Simulation summary

r2SCAN gives NdPt4In (F-43m) a bare conduction-electron plasma energy Ep of 3.47 eV, a solar absorptivity of the opaque material of 42 %, a visible light transmission (VLT) through a 10 nm film of 15 % and an average interband ε₂ between 800 and 2500 nm of 39.
r2SCAN predicts that Sr3Ni2Ir7 (R-3m) has a bare conduction-electron plasma energy Ep of 3.41 eV, a minimum unscreened plasma energy over polarizations of 2.67 eV, a lowest plasmon frequency of 22.17 eV, a localised surface plasmon Q factor (−ε1/ε2) for 633 nm light of 0.30, a solar absorptivity of the opaque material of 32 % and a visible light transmission (VLT) through a 10 nm film of 14 %.
r2SCAN gives Ca6BiO8 (Fm-3m) a bare conduction-electron plasma energy Ep of 1.42 eV, a lowest plasmon frequency of 0.71 eV, an interband transition threshold of 2.91 eV, a transparency bandwidth above the plasmon resonance of 2.20 eV, a solar absorptivity of the opaque material of 89 % and a visible light transmission (VLT) through a 10 nm film of 97 %.
r2SCAN+rVV10 predicts that PdAu2Te6 (P-31m) has a bare conduction-electron plasma energy Ep of 6.36 eV, a minimum unscreened plasma energy over polarizations of 6.07 eV, a lowest plasmon frequency of 16.58 eV, a localised surface plasmon Q factor (−ε1/ε2) for 633 nm light of 1.8, a solar absorptivity of the opaque material of 18 % and a visible light transmission (VLT) through a 10 nm film of 25 %.
r2SCAN gives Mo2NiB2 (P4/mbm) a bare conduction-electron plasma energy Ep of 4.25 eV, a minimum unscreened plasma energy over polarizations of 4.00 eV, a localised surface plasmon Q factor (−ε1/ε2) for 633 nm light of 0.02, a solar absorptivity of the opaque material of 41 %, a visible light transmission (VLT) through a 10 nm film of 19 % and a width of the energy range where the principal components of Re ε differ in sign of 0.00 eV.
r2SCAN gives Hf2GeSb (P63/mmc) a bare conduction-electron plasma energy Ep of 3.89 eV, a minimum unscreened plasma energy over polarizations of 2.28 eV, a lowest plasmon frequency of 17.78 eV, a solar absorptivity of the opaque material of 53 %, a visible light transmission (VLT) through a 10 nm film of 23 % and a width of the energy range where the principal components of Re ε differ in sign of 0.18 eV.
r2SCAN+rVV10 predicts that Sr2YZrAs4 (P2/m) has a bare conduction-electron plasma energy Ep of 2.77 eV, a minimum unscreened plasma energy over polarizations of 2.19 eV, a lowest plasmon frequency of 15.32 eV, a solar absorptivity of the opaque material of 62 %, a visible light transmission (VLT) through a 10 nm film of 44 % and a width of the energy range where the principal components of Re ε differ in sign of 0.00 eV.
r2SCAN predicts that ScPdAl2 (Cmcm) has a bare conduction-electron plasma energy Ep of 3.98 eV, a minimum unscreened plasma energy over polarizations of 3.13 eV, a lowest plasmon frequency of 15.38 eV, a localised surface plasmon Q factor (−ε1/ε2) for 633 nm light of 0.17, a solar absorptivity of the opaque material of 42 % and a visible light transmission (VLT) through a 10 nm film of 27 %.